DFT results

Crystal	Space group	Case	Theory	ΔE_sub [eV]
Ti4IrCo	P4/mmm	Mg substituting for Ti (next to 4 Co, 1 Ir and 9 Ti), 1 in 16	HSE06	1.41
ZrNi4In	F-43m	Pd substituting for Ni, 1 in 16	PBEsol	-0.07